Relaxed structures from a DFT study of the reaction SiCl4* → SiCl3* + Cl* on Si-terminated Mo3Si(110) precovered with 11.8 N per nm²

They can include metastable forms and reference structures, such as a clean host or a free molecule. Learned potentials proposed many of the starting structures, and made any amorphous part.

A slab (Mo48N16Si24), relaxed in rev-vdW-DF2 with the first 32 atoms held:
88
Lattice="11.9807 0 0 -3.9936 11.2955 0 0 0 25" pbc="T T F"
Si 5.99 0 6
Si 9.984 1.412 6
Si 1.997 2.824 6
Si 5.99 4.236 6
Si -1.997 5.648 6
Si 1.997 7.06 6
Si 5.99 8.472 6
Si -1.997 9.884 6
Mo 0.499 0.706 6.865
Mo 3.494 0.706 6.865
Mo -0.499 3.53 6.865
Mo 8.486 3.53 6.865
Mo 4.493 6.354 6.865
Mo 7.488 6.354 6.865
Mo 0.499 9.178 6.865
Mo 3.494 9.178 6.865
Mo 7.987 0.706 7.729
Mo 5.99 2.118 7.729
Mo 3.994 3.53 7.729
Mo 1.997 4.942 7.729
Mo 0 6.354 7.729
Mo -1.997 7.766 7.729
Mo 7.987 9.178 7.729
Mo 5.99 10.589 7.729
Mo 1.498 2.118 8.594
Mo 10.483 2.118 8.594
Mo 6.489 4.942 8.594
Mo 9.485 4.942 8.594
Mo 2.496 7.766 8.594
Mo 5.491 7.766 8.594
Mo -1.498 10.589 8.594
Mo 1.498 10.589 8.594
Si 3.986 1.458 9.426
Si 7.964 2.766 9.389
Si 3.911 5.642 9.44
Si 7.984 7.065 9.444
Si 4.048 9.898 9.382
Si 7.958 11.246 9.427
Si 0.007 4.31 9.529
Si 0.004 8.451 9.513
Mo 6.55 0.747 10.324
Mo 5.464 3.468 10.332
Mo 9.478 0.595 10.383
Mo -1.486 6.405 10.365
Mo -2.488 9.088 10.376
Mo 2.529 3.6 10.515
Mo 1.45 6.32 10.538
Mo 6.633 9.143 10.615
Mo 1.96 0.711 10.976
Mo -0.091 2.18 11.028
Mo 7.926 4.869 11.03
Mo 5.951 6.254 11.038
Mo 4.066 7.851 11.002
Mo 2.052 9.234 11.025
Mo 9.77 3.413 11.073
Mo 0.044 10.728 11.052
N 8.262 9.171 12.008
Mo 4.447 2.169 12.1
Mo 3.7 5.242 12.072
Mo 4.399 10.529 12.144
Mo 7.377 2.15 12.17
Mo 8.505 7.239 12.263
Mo 7.638 11.009 12.309
Mo -0.196 4.857 12.403
N -1.543 6.539 12.391
N 5.296 8.761 12.432
Mo -0.35 8.21 12.485
N 0.947 6.505 12.591
N 2.909 3.461 12.844
Si 1.649 2.299 12.901
Si 2.413 7.396 12.963
Si 6.47 4.555 13.117
Si 1.901 10.719 13.068
N 4.386 0.249 13.192
N 1.552 0.555 13.245
Si 10.591 1.871 13.231
N 9.178 2.809 13.239
N 0.039 2.937 13.223
N 8.089 5.325 13.213
N 5.403 5.926 13.197
N 1.577 8.964 13.18
Si 6.214 7.533 13.329
Si -1.146 10.728 13.283
N 7.364 0.243 13.423
N 5.992 2.956 13.462
Si 9.595 4.501 13.547
N 10.639 0.25 13.759
N -1.194 9.13 13.843
